Computed values

With GGA-PBE, we obtain for gamma-TeO2 (+2% biaxial (100) strain at constant perpendicular cell length) a CBM effective mass of 0.74 m0.

Calculations on Hf3CoNiSi3 (space group Amm2) with SevenNet-0 (machine-learned potential) yield a Hill shear modulus of 45.98 GPa and a VRH Young's modulus of 126.6 GPa.

With GGA-PBEsol, we obtain for Sr2NbSnO6 (space group P4/mmm) (P = 12 GPa) a V/N of 12 A^3/atom.

With HSE, we obtain for BaFe2HfO6 (space group R3) a theoretical electronic band gap of 3.4 eV.